compound; case; theory; E_vac − EF [eV]
BaFeSi3; (100)-oriented film, thickness: approx. 8 Å, indexing: ordered cell, substitution: Co for outermost Fe; hybrid DFT (HSE06); 3.25